According to r²SCAN+rVV10, tetragonal Zr4O5N2 in #108 (no spin) has a ρ of 5.90 g/cm3 and a cohesion energy of 7.47 eV/atom.